Computed values

| compound | system | functional | remark | isotropic ²⁹Si hyperfine coupling a [MHz] | axial ²⁹Si hyperfine coupling b (A∥ = a + 2b) [MHz] |
|---|---|---|---|---|---|
| 4H-SiC | P_Si-Mg_Si associate, 4H polytype, charge 0, spin 1/2, on the quasi-cubic site of Si and the quasi-cubic site of Si, about C1 symmetry, nucleus: Si with 4 C at 1.85 to 1.89 Å, 1.85 Å from the atom with the most spin | PBEsol on HSE06 geometries | the isotropic part lacks core polarization | 16.7 | -0.36 |